a single Co atom adsorbed on a pseudomorphic Cu bilayer on Ir(111) was studied in transition-state theory on RPBE with r2SCAN+rVV10's prefactor (remark: not checked against measurements; the added element's arrangement is assumed; the prefactor is assumed, and may be tenfold off), where its rate per path of exchange with a surface atom (25 °C) equals 140000 s⁻¹, its rate per path of exchange with a surface atom (100 °C) equals 4.5e+06 s⁻¹, its rate per path of exchange with a surface atom (250 °C) equals 2.4e+08 s⁻¹ and its rate per path of exchange with a surface atom (400 °C) equals 2.1e+09 s⁻¹.
Within PBEsol on r2SCAN geometries, the Ge(Al) defect in IrAl (space group Pm-3m) (remark: not checked against measurements) is found to have a solution energy (against bulk Ge and bulk Al) of 2.39 eV.
Within HSE06 on r2SCAN+rVV10 geometries, the planar-constrained layered hexagonal phase of AlN with 8.33% of the cations replaced by Ti and 8.33% of the anions by C (no applied stress, one SQS realization with cell contents Al44Ti4C4N44) (remark: not checked against measurements) is found to have an energy relative to the wurtzite phase of 165.2 meV per formula unit.
Within harmonic transition-state theory on r2SCAN+rVV10//rev-vdW-DF2, the decomposition of chemisorbed or physisorbed CH3NH2 to surface-bound CH2NH2 and H on Al/Ru-terminated RuAl(110) (remark: the same calculation in rev-vdW-DF2 missed its lab check on barriers; the slab's lower magnetic state isn't used) is found to have a log10 of the forward rate constant in s⁻¹ (200 °C) of 6.8, a log10 of the forward rate constant in s⁻¹ (300 °C) of 7.7, a log10 of the forward rate constant in s⁻¹ (400 °C) of 8.4, a log10 of the backward rate constant in s⁻¹ (300 °C, per site at unit coverages) of 4.7 and a log10 of the reaction probability per collision from the gas (300 °C) of 0.0.